First-principles data

With DFT (PBE), we obtain for BaCaMg2Zn2 (Amm2) (-1% biaxial strain in the (100) plane) a DOS within ~0.4 eV of E$_F$ of 0.647 states/eV per atom and a ⟨σ$_∥$⟩ (tension positive) of -0.627 GPa.